Simulation summary

orthorhombic AsCs2Tl (010) [Amm2], 11.2 Å thick by MACE-MPA-0 (machine-learned potential) => surface energy 0.18 J/m²